First-principles data

With r²SCAN+rVV10//rev-vdW-DF2, we obtain for the reaction CHNH* → HCN* + H* on Al-terminated γ-TiAl(110) (remark: not checked against measurements; the slab's lower magnetic state isn't used) a ΔE_rxn (species adsorbed separately) of -0.82 eV.
With RPBE//rev-vdW-DF2, we obtain for the dissociation of adsorbed COOH into adsorbed CO2 and H on O-precovered Ru(0001) (11.8 O atoms per nm²) (1.02 nm² cell) (remark: not checked against measurements) a ΔE_rxn (species adsorbed separately) of -0.72 eV.
Calculations on the reaction O-H* + Hf(OtBu)4 → O-Hf(OtBu)3* + tBuOH (Hf(OtBu)4 = tetrakis(tert-butoxo)hafnium) at a full inhibitor layer of ethanol (bound by EtOH + OH* → C2H5O* + H2O; 5.9 per nm²) on a-HfO2 with a surface OH coverage of 6.7 per nm² (1.19 nm² cell, gas at 10 Pa) with transition-state theory on optB88-vdW//r²SCAN+rVV10 (remark: not checked against measurements; a lower path may exist; crowded by its periodic images; from a constrained structure, not a true saddle; one patch of a glass that a learned potential made; with estimated vibrations) yield a log10 of the rate constant from the adsorbed state in s⁻¹ at 250 °C of -46.5.
With rev-vdW-DF2, we obtain for c-[C(CH2CH3)(O)CHCHCHCH]* + O* → c-[C(CH2CH3)(O)CHCCHCH]* + OH* on Ir(211) (remark: this method missed its lab check) an Ea relative to separately adsorbed reactants of 2.06 eV.